According to HSE06, Mg<sub>3</sub>Cu<sub>4</sub>Sn in No. 139 has a lowest optical phonon frequency at Γ (imaginary shown as negative) of 66.19 1/cm.

At the MACE-MPA-0 (machine-learned potential) level, Ni<sub>6</sub>FeCo<sub>5</sub> in No. 71 shows a lowest optical phonon frequency at Γ (imaginary shown as negative) of -120.1 1/cm.

At the PET-MAD-S 1.6 (machine-learned potential) level, elemental silicon (Si) in No. 12 shows a lowest optical phonon frequency at Γ (imaginary shown as negative) of 124.2 1/cm.

According to SevenNet-0+D3(BJ) (machine-learned potential), NaLiZnTe<sub>2</sub> in No. 156 has a lowest optical phonon frequency at Γ (imaginary shown as negative) of 45.53 1/cm.

According to r²SCAN, Sc<sub>2</sub>GaAlN<sub>4</sub> in No. 82 has a lowest optical phonon frequency at Γ (imaginary shown as negative) of 230.8 1/cm, a direction-averaged optical dielectric constant of 5.692, a n<sub>avg</sub> (long-wavelength limit, mean over directions) of 2.386 and a Δn (n<sub>e</sub> − n<sub>o</sub>) of -0.023.

At the MACE-MPA-0 (machine-learned potential) level, NaO<sub>2</sub>Br in No. 15 shows a lowest optical phonon frequency at Γ (imaginary shown as negative) of 59.99 1/cm.

At the PBEsol level, TiMnAu6 in C2/m shows a lowest optical phonon frequency at Γ (imaginary shown as negative) of 53.30 1/cm.

According to vdW-DF3-opt2, Ca<sub>2</sub>HfO<sub>4</sub> in No. 139 has a lowest optical phonon frequency at Γ (imaginary shown as negative) of -125.3 1/cm.

According to PET-OMat-S (machine-learned potential), NiAuPd3Ag in P-6m2 has a lowest optical phonon frequency at Γ (imaginary shown as negative) of -61.91 1/cm.

According to PET-OMat-S+D3(BJ) (machine-learned potential), half-Heusler YNiBi has a lowest optical phonon frequency at Γ (imaginary shown as negative) of 154.0 1/cm.

According to PBEsol, AuGaTe<sub>2</sub> in No. 140 has a lowest optical phonon frequency at Γ (imaginary shown as negative) of -70.87 1/cm.

According to SevenNet-l3i5 (machine-learned potential), SbRhF<sub>6</sub> in No. 148 has a lowest optical phonon frequency at Γ (imaginary shown as negative) of 97.63 1/cm.

At the HSE06 level, YRh2B2C in I4/mmm (at 10 GPa) shows a lowest optical phonon frequency at Γ (imaginary shown as negative) of 118.8 1/cm.

According to r²SCAN, half-Heusler MgCuSb in F-43m (+3% biaxial strain in the (001) plane, other dimensions held) has a lowest optical phonon frequency at Γ (imaginary shown as negative) of 142.1 1/cm.

According to MACE-MPA-0+D3(BJ) (machine-learned potential), Ba<sub>2</sub>Sc<sub>3</sub>GaO<sub>8</sub> in No. 143 has a lowest optical phonon frequency at Γ (imaginary shown as negative) of -96.76 1/cm.

At the SevenNet-0 (machine-learned potential) level, Pb<sub>2</sub>MgS<sub>3</sub> in No. 38 shows a lowest optical phonon frequency at Γ (imaginary shown as negative) of 14.07 1/cm.